First-principles data

formula; space group; functional; remark; a-axis phonon-limited resistivity at 295 K [μΩ-cm]; c-axis phonon-limited resistivity at 295 K [μΩ-cm]; orientationally averaged phonon-limited resistivity at 295 K [μΩ-cm]
MoB-type tungsten monoboride; -; r2SCAN + Boltzmann transport; this method missed its lab check; 13.3; 18.3; 14.6
Ni-Au-Sn compound Ni2AuSn4; No. 166; r2SCAN + Boltzmann transport; this method missed its lab check; 7.84; 19.2; 9.77